Simulation summary

Q: What does HSE06+D3 give for Bi4TeSe3S2 (Cm)?
A: The energy of mixing from Bi2Te2S and Bi2Se2S in the C2/m structure is 2.498 meV/atom.